Calculated properties

Formula & System & Functional & Remark & log10(reaction probability per collision from the gas) at 300 °C, site blocking by the layer ignored \\
\hline
N2H4(ads) → NH2NH(ads) + H(ads) on Mo(110) at a F precoverage of 10.7 nm⁻² & 1.12 nm² surface supercell & harmonic transition-state theory on optB88-vdW//rev-vdW-DF2 & the same calculation in rev-vdW-DF2 missed its lab check on clean surfaces' barriers; the layer has a lower arrangement that the search missed; the layer rearranges into a higher form than its reference, and a lower one may exist; any barrier to entering the layer is left out & 0.0 \\